Calculated properties

| Compound | Symmetry | System | Theory | Result |
|---|---|---|---|---|
| GeSi3C4 | Pm | - | DFT (PBEsol) | atomic volume 14.6 Å³/atom |
| Hf1 N1 | P6_3/mmc, hexagonal | started as P63/mmc | DFT (PBE) | density of states N(E) averaged over approximately EF ± 0.2 eV 0.240 states/eV per atom; average band velocity magnitude at EF 7.286 10⁵ m/s |
| Nb1 Ti9 | P-6m2, hexagonal | - | PET-MAD-S 1.6 (machine-learned potential) | atomic volume 17.6 Å³/atom |
| Ba1 Cu1 O3 Sr1 | Imm2, orthorhombic | -2.25% biaxial strain in the (001) plane | DFT (PBEsol) | density of states N(E) averaged over approximately EF ± 0.2 eV 0.122 states/eV per atom; E(ε) − E(0) 9.704 meV atom⁻¹; mean biaxial stress (tension positive) -4.439 GPa |
| Mn1 Sn1 W1 | P6_3/mmc, hexagonal | - | DFT (PBEsol) | crystallographic density Dx 12.09 g/cm3; mean NN distance 2.664 Å; lattice parameter a 4.603 Å; length of lattice vector c 5.351 Å; average of the 11 shortest interatomic distances from the W site 2.834 Å |
| β-Sn3N4 | P6_3/m, hexagonal | +1% biaxial strain in the (11-20) plane | PET-OMat-S+D3(BJ) (machine-learned potential) | E(ε) − E(0) 1.637 meV atom⁻¹; mean biaxial stress (tension positive) 1.544 GPa |
| InSe | - | sheet, +2% uniaxial strain along a shortest lattice vector | LDA (VWN) | computed band gap 1.48 eV |
| Ni7Al2Ge2 | P-6m2 | - | DFT (PBE) | atomic volume 12.4 Å³/atom |